Simulation summary

At the MS0 level, ordered In$_{0.8}$Al$_{0.2}$P$_{0.6}$Sb$_{0.4}$ (No. 44) (keeping the In$_{4}$AlAs$_{3}$Sb$_{2}$ lattice) (remark: doubtful: the gap is so narrow that the bands may be crossed or inverted) shows a computed electronic band gap of 0.06 eV.
At the MN15 level, KAlSe$_{2}$ (No. 122) (at 2 gigapascals) shows a computed electronic band gap of 5.04 eV.
At the r2SCAN+D3(BJ) level, Hf4ZrS9Se (P3m1) shows a computed electronic band gap of 0.75 eV.
According to RS-DDH, SrLa2TiO6 (R-3) (on the lattice of SrLa2SnO6) has a computed electronic band gap of 5.03 eV.
According to HSE06@PBE, calcite-type indium borate (No. 167) (ε_[1$\bar{1}$00] = -2%, uniaxial) has a computed electronic band gap of 4.61 eV. In the lab, unstrained InBO3 (calcite type, R-3c) shows a band gap of 5.3 eV (powder).
At the HSE06 level, Hg$_{2}$ZnSe$_{3}$ (No. 164) shows a computed electronic band gap of 0.00 eV.
At the TASK level, magnesium metasilicate post-perovskite shows a computed electronic band gap of 7.61 eV. When MgSiO3 (enstatite, Pbca) is measured, the band gap is 8.8 eV (300 K, normal-incidence specular reflectance).
At the rVV10 level, SnGe11 (C222) (-1% biaxial strain in the (010) plane) shows a computed electronic band gap of 0.00 eV.
According to HSE06, Au$_{3}$Cu$_{2}$ (No. 164) (ε_[11$\bar{2}$0] = +2.4%, uniaxial) has a computed electronic band gap of 0.00 eV.
According to r2SCAN, LaYSbP (No. 160) has a computed electronic band gap of 0.00 eV.
At the HSE06 level, Fe$_{5}$Hg (No. 65) shows a computed electronic band gap of 0.00 eV.
According to HSE06, HfPd$_{3}$ (No. 221) has a computed electronic band gap of 0.00 eV.
At the M06 level, RbZnSeH (No. 166) shows a computed electronic band gap of 3.51 eV.
According to HSE06, Mo$_{5}$Pt$_{4}$Mn (No. 123) has a computed electronic band gap of 0.00 eV.
According to vdW-DF3-opt2, Sr$_{2}$ZrTaO$_{6}$ (No. 225) has a computed electronic band gap of 0.00 eV.
According to LDA, CaMg$_{5}$As$_{4}$ (No. 164) has a computed electronic band gap of 0.94 eV.